Computed values

r²SCAN+rVV10 predicts that TaMgSbO₆ (No. 143) has an atomic volume of 11.3 Å³/atom.
r²SCAN+rVV10 predicts that In₂GeTe₄ (No. 147) has a magnetization M of 0.00 μB/atom.
r2SCAN gives NbMg₂N₃ (No. 136) an atomic volume of 16.1 Å³/atom.
r2SCAN gives NbTa₂NiN₄ (No. 58) an enthalpy of formation of -0.91 eV/atom.
r2SCAN predicts that ZrMg₂O₃ (No. 11) has an enthalpy of formation of -2.90 eV/atom.
r2SCAN gives Mn₂BaO₃ (No. 43) a density ρ of 5.32 g cm⁻³ and an atomisation energy per atom of 4.94 eV/atom.
r²SCAN+rVV10 gives SrGa2BiAs (P2/m) a bulk modulus K of 49 GPa.
r²SCAN+rVV10 predicts that Ni₃WP₅ (No. 12) has an enthalpy of formation of -0.36 eV/atom.
r²SCAN+U predicts that Re₂Ni₂Cu₃O₁₂ (No. 201) has an atomic volume of 10.6 Å³/atom.
a test of r²SCAN+U's magnetic order (no splitting calculated) gives VFe₂O₅ (No. 15) (remark: not an altermagnet) an average altermagnetic spin splitting (HSE06) of 0.000 eV.
r²SCAN+rVV10 gives Al₃YSe₆ (No. 166) (remark: the magnetic order is undecided) a magnetization M of 0.04 μB/atom.
r2SCAN gives Co3ZnGa3 (Ia-3d) an enthalpy of formation of -0.12 eV/atom.